First-principles data

HfAl2O5 with an amorphous structure, one He atom, site of lowest insertion energy in one supercell, nearest atom of the unperturbed glass 2.35 Å from its center, tightest contact He–O 2.44 Å
functional: rev-vdW-DF2 on r2SCAN+rVV10 geometries
remark: not checked against measurements; a learned potential made the glass
solution energy (from the free gas, negative if bound): 0.31 eV

the reaction CCHCH2CCCH2CH2CHO* → CCHCH2CCCH2CH2CO* + H* on Ru(0001)
functional: r2SCAN+rVV10//rev-vdW-DF2
remark: not checked against measurements
reaction energy (each species adsorbed separately): -0.54 eV

iridium [Fm-3m], freestanding 1.11-nm-thick (111)-oriented thin film, thickness 5 ML, temperature 300 K, current direction [10-1], resolved by atomic-sphere weights
functional: r2SCAN meta-GGA
remark: its moments are unsure
share of the ballistic conductance (layer 1 from the top): 22.6 %
share of the ballistic conductance (layer 2 from the top): 19.0 %
share of the ballistic conductance (layer 3 from the top): 16.9 %
share of the ballistic conductance (layer 4 from the top): 19.0 %
share of the ballistic conductance (layer 5 from the top): 22.5 %

gas-phase dissociative ionization e⁻ + MoCpMe2 → MoMe2⁺ + Cp + 2 e⁻
functional: r2SCAN-D4//ωB97X-D3(BJ)
remark: not checked against measurements; a ground state's spin is unsure
thermochemical threshold energy at 0 K: 10.55 eV

pristine Co(0001), C atom (bonded to 3 H and S) of intact adsorbed MeSH, adsorbed at an areal density of 1.19/nm²
functional: PBEsol ΔSCF on r2SCAN+rVV10 geometries
remark: not checked against measurements; at best metastable, as a reacted form is lower
core-level C 1s binding-energy shift (relative to C bonded to 3 H and S in gaseous MeSH, after adding the adsorbate-free surface's work function): -1.53 eV

all-amorphous Al2O3-on-In3GaZn2O8 stack, O atom (bonded to 3 Al at 1.74 to 2.02 Å; 4.8 Å from the defect's centre; 0.2 Å into the amorphous Al2O3 from the interface) at an O vacancy with added NH (charge 0; 1.1 Å into the amorphous In3GaZn2O8 from the interface) in a stack
functional: HSE06 ΔSCF
remark: atoms' shifts narrowly missed their lab check; one small model of the interface
core-level O 1s binding-energy shift (relative to the same atom without the defect): 0.40 eV

amorphous In-Zn oxide (In:Zn = 5:1), H atom (neighbours Zn at 1.85 Å (which has 3 O), In at 1.87 Å (5 O); nearest O at 2.60 and 2.68 Å; H at 2.28 Å) at an O vacancy holding two H (charge 0; as two H on metals; the missing O was bonded to 4 In and 1 Zn; nearest metals Zn at 1.7 Å, In at 2.4 Å, In at 2.6 Å, In at 2.7 Å and In at 2.7 Å)
functional: r2SCAN meta-GGA
remark: such values missed their lab check, which had only other elements; a learned potential made the glass
quadrupole coupling C_Q of ²H: 0.037 MHz
field-gradient asymmetry η: 0.62

elementary step MoF5* + B* → MoF4* + BF* on Mo(110)
functional: RPBE//rev-vdW-DF2
remark: a lower path, on which other bonds change too, may exist
activation barrier from the separately adsorbed reactants: 1.18 eV